scheelite-type calcium molybdenum oxide, Zr atom occupying a Ca lattice site (ZrCa), 1 out of 4
functional: HSE06
remark: doubtful: the result may have an error that comes from the set-up or the analysis
maximum local spin moment: 0.500 μB